Task: estimate the PBEsol ΔSCF on r²SCAN+rVV10 geometries result for a C atom (in C13H17HfO; bonded to H, 2 C and Hf; one of 8 alike) of the adsorbed product of the step O-H* + Hf(MeCp)2Me(OMe) → O-Hf(MeCp)2(OMe)* + CH4 on HfO2(-111) (monoclinic, hydroxylated, 2.3 terminal OH nm⁻² + 2.3 bridging OH nm⁻²) (areal coverage of 0.76 per square nanometer) (remark: not checked against measurements; the product may have lower forms).
Answer: core-level C 1s binding-energy shift (relative to C bonded to H, 2 C and Hf in gaseous Hf(MeCp)2Me(OMe), 1.42, 1.42 and 2.50 Å from its heavy neighbours) -0.11 eV

Q: What does r2SCAN meta-GGA give for N on O's site in amorphous In-Ga-Zn oxide (In:Ga:Zn = 1:1:4) (at an O site originally bonded to Zn at 1.87 Å, Zn at 1.92 Å, Zn at 1.93 Å, In at 2.24 Å, Fermi level at the conduction band minimum, against ½N2 and ½O2) (remark: a learned potential made the glass; not checked against measurements, and a related check on crystals missed; one site in one model)?
A: The energy required to form the defect in charge state +1 is 5.31 eV.

Task: estimate the transition-state theory on ωB97M-V//r²SCAN+rVV10 with a CCSD(T) cluster correction result for the reaction O-SiH2(NEt2)* → O-SiH2(NHEt)* + CH2=CH2 (alkene elimination; following O-H* + SiH2(NEt2)2 → O-SiH2(NEt2)* + HNEt2; the grafted Si is bonded to one O of the surface) on α-cristobalite SiO2(101) with 4.9 single silanols per nm² (1.63 nm² cell) (remark: not checked against measurements).
Answer: log10 k (k in s⁻¹) at 100 °C -17.1, log10 k (k in s⁻¹) at 200 °C -10.8, log10 k (k in s⁻¹) at 300 °C -6.6 and log10 k (k in s⁻¹) at 400 °C -3.7

Q: What does r2SCAN meta-GGA give for an In atom (bonded to 6 O; 2.61 Å from the defect) at interstitial H (charge +1; as a hydroxyl; nearest metals Ga at 2.4 Å, Ga at 2.5 Å, In at 2.5 Å, In at 2.6 Å and Zn at 3.3 Å) in amorphous InGaZnO4 (remark: not checked against measurements; a learned potential made the glass; without the cell's charged background, about 0.2 eV higher per unit of positive charge; with the core hole its sign may differ)?
A: The initial-state ΔBE(In 1s) vs. the In mean in the defect-free film is 0.07 eV and the initial-state In 1s core-level binding energy shift relative to the same atom in the defect-free structure is 0.19 eV.

Q: What does RPBE ΔSCF on r²SCAN+rVV10 geometries give for a surface Ru atom (bonded to 6 Al and 4 Ru, and to Xe of the adsorbate; level with the adsorbate-free surface's top heavy atom) beside reacted XeF2 (split into Xe (on Ru), F (on Al) and F (on Al and Ru)) on clean (110) surface of RuAl (areal coverage of 1.00 per square nanometer) (remark: its lab check passed, but had no case like this; other products may be lower)?
A: The Ru 3d5/2 binding energy shift relative to the substrate peak is -0.08 eV.

Task: estimate the r2SCAN meta-GGA result for a defect pair of a fluorine interstitial defect and a carbon interstitial defect in Si-I (charge 0, Cs symmetry, local vibrational mode: the 2nd highest of 3).
Answer: Δω_harm (¹²C→¹³C at defect C) -25.6 cm^-1

Task: estimate the r2SCAN meta-GGA result for the P63mc phase of ZnO incorporating 2.6×10²¹ Be atoms per cm³ in place of 6.25% of its Zn atoms (ordered doping, neutral 3m-symmetry centers, lattice parameters constrained to those of the undoped r2SCAN crystal) (remark: not checked against measurements).
Answer: ⟨dNN⟩ around Be 1.740 angstrom, length of the shortest bond to beryllium 1.682 angstrom, longest Be nearest-neighbor bond length 1.760 angstrom, Be displacement from the substitutional site 0.04 angstrom and average nearest-neighbor distance of the replaced atom in the undoped crystal 1.973 angstrom

Q: What does LAK give for 1T-CoTe2 (at the r2SCAN equilibrium geometry) (remark: without dispersion, so weakly bound layers or chains may lie too far apart)?
A: The a-axis ρ₀λ figure of merit in the constant-mean-free-path approximation is 12.9 ×10⁻¹⁶ Ω m², the resistivity–mean free path product for transport along c, constant-λ approximation is 31.8 ×10⁻¹⁶ Ω m² and the constant-mean-free-path ρλ (harmonic mean over the three principal axes) is 16.1 ×10⁻¹⁶ Ω m².

Q: What does PBE0-D3(BJ)//ωB97X-D3(BJ) give for the gas-phase ligand exchange TiCpCl3 + AlH3 → TiHCpCl2 + AlH2Cl (remark: not checked against measurements)?
A: The enthalpy of the singlet transition state for step 2 of 2 relative to the separated reactants at 298 K is -78.1 kJ mol⁻¹.

Task: estimate the r²SCAN+rVV10 result for the ligand transfer F* + Sn(acac)2 → acac* + SnF(acac), which hands acac to a top La atom (originally bonded to 9 F) on LaF3(0001) facet (A = 1.33 nm² per surface cell) (remark: this method missed its lab check on barriers; a higher saddle may lie on the way; a lower path may exist; the saddle covers only a later part of the step; the saddle covers only part of the step).
Answer: reverse reaction barrier with the products still adsorbed 0.33 eV

Q: What does r²SCAN+rVV10 give for the reaction H* + H* → H2(g) (recombinative desorption) at the two atoms of one dimer (Si-H and Si-H) on otherwise bare Si(001)-(2×1) with one Sn atom immediately beneath the site (lateral cell area of 2.36 nm²) (remark: this method missed its lab check on barriers)?
A: The forward activation energy is 2.49 eV and the reverse activation barrier measured from the adsorbed final state is 0.47 eV.

Q: What does detailed balance with unit sticking on RPBE//rev-vdW-DF2 give for O2* on Ru(0001) (remark: the same calculation in rev-vdW-DF2 missed its lab check on binding energies; some starts fell apart, so it may be short-lived)?
A: The log10 k_des (s⁻¹) at 200 °C is 12.6, the log10 k_des (s⁻¹) at 300 °C is 13.2 and the log10 k_des (s⁻¹) at 400 °C is 13.5.

Q: What does ωB97M-V//ωB97X-D3(BJ) give for the gas-phase dissociation NCO⁺ → CO⁺ + N (parent molecule: the neutral radical of the isocyanato ligand) (remark: not checked against measurements; unsure, as CCSD(T) disagrees)?
A: The 0 K dissociation energy is 5.05 eV.

Task: estimate the optB88-vdW//rev-vdW-DF2 result for Ni(PF3)4 on Ni/Si-terminated NiSi(111) with 2.6 preadsorbed Si atoms per nm² (lateral cell area: 1.54 nm²) (remark: the same calculation in rev-vdW-DF2 missed its lab check on clean surfaces).
Answer: E_ads (negative if bound) -0.75 eV and adsorption energy relative to that on the clean surface (positive = destabilized) -0.01 eV

Task: estimate the harmonic transition-state theory on rev-vdW-DF2 result for the reaction cyclo[C(CHC)CHCHCHCH]* → CHCHC(CHC)CHCH* on Ni(111) (remark: this method missed its lab check on barriers).
Answer: 200 °C forward rate constant, log10(k/s⁻¹) 3.1, 300 °C forward rate constant, log10(k/s⁻¹) 4.8, 400 °C forward rate constant, log10(k/s⁻¹) 6.0 and log10 kr (s⁻¹) for the reverse reaction at 300 °C 10.6

Q: What does transition-state theory on PBEsol with r²SCAN+rVV10's prefactor give for a single Mo adatom on monolayer MoS2 under 3% of biaxial tension (remark: the same calculation in r2SCAN+rVV10 missed its lab check on barriers; assumes that the spin changes freely along the path)?
A: The jump rate per path along the easiest diffusion direction at 25 °C is 1.8e-20 s⁻¹, the jump rate per path along the easiest diffusion direction at 100 °C is 9.8e-14 s⁻¹, the jump rate per path along the easiest diffusion direction at 250 °C is 4.6e-06 s⁻¹ and the jump rate per path along the easiest diffusion direction at 400 °C is 0.083 s⁻¹.

Q: What does r²SCAN+rVV10 give for a single Co adatom on Mo(110) with Sn in a quarter of its top layer (remark: this method missed its lab check on metal adatoms; the added element's arrangement is assumed)?
A: The energy change on adsorbing an isolated atom on the surface (negative if bound) is -3.764 eV.

Q: What does HISS + transition-state theory with r²SCAN prefactors give for an O vacancy in amorphous In-Ga-Zn oxide (In:Ga:Zn = 1:1:2) (162-atom sample no. 8) (remark: a learned potential made the glass; not checked against measurements; corrected for the glass's own relaxation)?
A: The Arrhenius Ea of defect diffusivity D, charge +2, 100–400 °C is 1.80 eV and the base-10 logarithm of the diffusivity prefactor D0 in cm²/s in the +2 charge state, 100–400 °C is 0.3.

Q: What does LAK on r²SCAN geometries give for 4H-SiC (P63mc) with Ga on 1.56% of the C sites (7.6×10²⁰ cm⁻³) (periodic array of neutral dopants, site beside 4 Si (hexagonal), at the undoped r2SCAN lattice, site symmetry 3m, no spin-orbit coupling) (remark: not checked against measurements; another form is close in energy, and other methods may prefer it)?
A: The calculated mean energy of the second-lowest minority-spin impurity band in the gap (above the valence band edge) is 1.34 eV, the calculated bottom of the second-lowest minority-spin impurity band in the gap (above the valence band edge) is 1.09 eV, the calculated top of the second-lowest minority-spin impurity band in the gap (above the valence band edge) is 1.55 eV, the filling of the second-lowest minority-spin impurity band in the gap is 50 %, the share on Ga of the second-lowest minority-spin impurity band in the gap is 31 % and the share of the second-lowest minority-spin intragap impurity band carried by the host atoms adjacent to the Ga dopant is 27 %.

Task: estimate the GGA-PBEsol result for polar orthorhombic (Pca21) ZrO2 with Y on 6.25% of the cation sites and Nb on 6.25% of the cation sites (stress-free, one quasi-random Zr28Y2Nb2O64 cell, lowest unconstrained path found for polarization reversal in 32 formula units) (remark: not checked against measurements; its saddle is one of uniform reversal).
Answer: barrier height for polarization switching 28.3 meV per formula unit

Q: What does RPBE//rev-vdW-DF2 give for SiH2Cl* ⟶ SiHCl* + H* at the Si-terminated (011) facet of PtSi (lattice constants b < a < c)?
A: The transition-state energy relative to the adsorbed reactant is 0.69 eV.

Task: estimate the LAK on r²SCAN geometries result for an O atom (bonded to 2 In and 2 Zn; 3.48 Å from the defect) at an O vacancy (charge +2; the missing O was bonded to 1 In, 1 Ga and 2 Zn; nearest metals In at 2.2 Å, Zn at 2.6 Å, Zn at 2.8 Å, Ga at 2.9 Å and Zn at 3.0 Å) in amorphous indium gallium zinc oxide with an atomic ratio of In:Ga:Zn = 5:1:6 (remark: such values missed their lab check; a learned potential made the glass; the structure isn't a minimum in HSE06).
Answer: ¹⁷O quadrupolar coupling constant C_Q 1.37 MHz

Q: What does PBEsol on HSE06 geometries give for a substitutional aluminum atom in cubic diamond (C) (charge 0, spin 1/2, about C3v symmetry, nucleus: Al with 4 C at 1.77 to 1.84 Å, part of the defect, 1.84 Å from the atom with the most spin) (remark: the isotropic part lacks core polarization)?
A: The ²⁷Al Fermi contact coupling A_iso is -8.97 MHz and the ²⁷Al anisotropic hyperfine constant b (A∥ = a + 2b) is 18.2 MHz.

Q: What does r2SCAN meta-GGA give for Li/P co-substituted wurtzite GaN with cation-site fractions of 8.33% Li and 8.33% P (zero pressure, one Ga40Li4P4N48 SQS, single-domain state) (remark: not checked against measurements)?
A: The piezoelectric tensor element e31 is -0.39 C m⁻², the piezoelectric tensor element e15 is -0.23 C m⁻² and the effective piezoelectric stress coefficient e31,f of a clamped film is -0.49 C m⁻².